Within LAK, Sn2GeSiC2N8 (Pm) (remark: doubtful: it includes the strain energy of another functional's geometry) is found to have an excess enthalpy over a mechanical mixture of Pm Sn2GeSi3N8 and Pm Sn2GeC3N8 of 7.334 meV atom⁻¹.